LAK ΔSCF on r2SCAN geometries gives the nearest metal to an H on metal at an O vacancy holding one H (charge +1) in amorphous oxide of In and Zn in the atomic ratio 5:1 (remark: not checked against measurements; a learned potential made the glass; without the cell's charged background, about 0.2 eV higher per unit of positive charge; some sites include a lasting rearrangement of the glass) an average In 3d chemical shift at 14 indium sites from the mean indium binding energy in the defect-free film of 0.24 eV, a min. ΔBE(In 3d) (14 In sites, vs. mean In BE of the defect-free film) of -0.28 eV, an Eb(In 3d, highest of 14 In sites) − Eb(In 3d, defect-free film mean) of 0.45 eV, a site-averaged indium 3d core-electron binding energy shift (ΔCEBE) for the 7 sites bonded to 4 oxygen and 1 hydrogen atoms, relative to the indium mean in the defect-free film of 0.34 eV, a site-averaged indium 3d core-electron binding energy shift (ΔCEBE) for the 6 sites bonded to 5 oxygen and 1 hydrogen atoms, relative to the indium mean in the defect-free film of 0.09 eV and an average Zn 2p chemical shift at 7 zinc sites from the mean zinc binding energy in the defect-free film of 0.44 eV.

DFT-HSE06 predicts that H on O's site in α-Al2O3 (R-3c) (charge -2, 1 unpaired electron, H relaxed off the site, like an interstitial beside a vacancy) has a H–Al distance (4th nearest Al among the neighbors of H and of its original site) of 2.97 Å and a H–Al bond-stretching force constant (4th closest Al atom among the neighbours of H and of its original site) of 0.2 eV/Å².

DFT-PBEsol predicts that randomly placed Ta atoms on Ru sites in hexagonal ruthenium (P6_3/mmc) (c = 3.1/100 per lattice site) has a typical dNN(Ta–Ta) of 3.72 Å, a typical shortest Ta–Ru distance for each Ta atom of 2.65 Å and a typical dNN(Ru–Ru) of 2.62 Å.

r2SCAN+rVV10 predicts that the etch step CH3F(g) → CH3 (on 2 Ni) + F (on 2 Ni) (CH3F breaking its C-F bond) on bare Ni(100) (0.96 nm² cell) has a F-C separation at the saddle point (bond broken in the reaction) of 1.96 Å and a lower bound on the imaginary frequency of the transition state of 517 cm⁻¹.

PBEsol on r2SCAN geometries predicts that an Y atom inserted into amorphous LaAlO3 (in charge state +2, EF = (E_VBM + E_CBM)/2, averaged over the most favourable site per cell) (remark: not checked against measurements; a learned potential made the glass; charge or spin leaves the guest in some cells) has an E_sol (ref. bulk Y) of -2.89 eV and a solution energy (atomic Y reference) of -7.50 eV.

ωB97X-D3(BJ) predicts that the gas-phase oxidative addition Rh(acac)(CO) + PH3 → RhH(acac)(PH2)(CO) (acac: acetylacetonate) (remark: the bond is only partly broken in the product) has a Rh Hirshfeld charge (product) of 0.25 e.

DFT-r2SCAN predicts that an In atom (neighbours O at 2.15, 2.16, 2.21, 2.22, 2.26 and 2.31 Å; nearest metal Zn at 2.98 Å; 5.68 Å from the defect) at an O vacancy holding one H (charge 0; as H on metal; the missing O was bonded to 1 In and 3 Zn; nearest metals Zn at 1.9 Å, Zn at 2.2 Å, Zn at 2.2 Å, In at 2.7 Å and Zn at 3.1 Å) in amorphous oxide of In and Zn in the atomic ratio 1:5 (remark: not checked against measurements; a learned potential made the glass; it may ionize in a larger cell; this method's Ga and In couplings were 30 to 70% too small in two measured radicals; the isotropic part lacks core polarization; this form is never the stable one in HSE06) has an a_iso(¹¹⁵In) of 66.5 MHz, a ¹¹⁵In hyperfine coupling tensor principal component (smallest in magnitude) of 66.3 MHz, a ¹¹⁵In HFCC (intermediate-magnitude principal component) of 66.5 MHz and an A_max(¹¹⁵In) (hyperfine principal value of largest magnitude) of 66.7 MHz.

rev-vdW-DF2 predicts that loss of one Cl atom from adsorbed Al(CH2CHCH2)Cl2 to the surface, forming Al(CH2CHCH2)Cl* and Cl*, on Al-terminated Ni2Al3(10-11) (remark: this method puts whole depositions too far uphill) has a ΔrE for separately adsorbed species of -0.40 eV.

PBEsol on HSE06 geometries predicts that a defect pair of a boron substitutional on gallium and a manganese substitutional on gallium in wurtzite gallium nitride (P6_3mc) (charge +2, spin 1, about Cs symmetry, nucleus: Ga with 4 N at 1.94 to 2.02 Å, 3.18 Å from the atom with the most spin, mean of 2 alike) has a ⁶⁹Ga nuclear quadrupole coupling eQV_zz/h of 17.3 MHz and a net unpaired spin inside the atomic Voronoi polyhedron of 0.008 electrons.

DFT-r2SCAN predicts that polar orthorhombic (Pca21) Hf0.5Zr0.5O2 with Sr on 6.25% of the cation sites and Ta on 12.5% of the cation sites (stress-free, one quasi-random Hf13Zr13Ta4Sr2O64 cell, single domain, axis 1 the long one and 3 along the polarization as counted from fluorite) (remark: not checked against measurements) has a piezoelectric strain constant d33 of -0.5 pm/V, a piezoelectric strain constant d31 of -7.1 pm/V, a piezoelectric strain constant d32 of -3.1 pm/V, a piezoelectric strain constant d15 of -3.9 pm/V, a piezoelectric strain constant d24 of 11.5 pm/V and an effective d33,f of a film clamped by its substrate, along c of -3.19 pm/V.

LAK on r2SCAN geometries predicts that an O atom (bonded to 2 Ga and 1 Zn; 3.66 Å from the defect) at an O vacancy holding one H (charge -1; as H on metal; the missing O was bonded to 2 Ga and 1 Zn; nearest metals Ga at 1.4 Å, Ga at 1.8 Å, Zn at 2.8 Å, Ga at 3.2 Å and Ga at 3.3 Å) in amorphous Ga-Zn oxide (Ga:Zn = 5:1) (remark: such values missed their lab check; a learned potential made the glass; metals trap two of the electrons) has a nuclear quadrupole coupling constant C_Q of ¹⁷O of 5.80 MHz.

r2SCAN-D4 on a saddle from the learned potential OrbMol-v2 predicts that the ligand redistribution RuF5(g) + Al(CH3)2Cl(g) → RuClF4(g) + Al(CH3)2F(g) (remark: not checked against measurements; DFT didn't confirm this saddle) has a transition-state electronic energy relative to the separated reactants (quartet path, step 2 of 2) of -162.5 kJ/mol.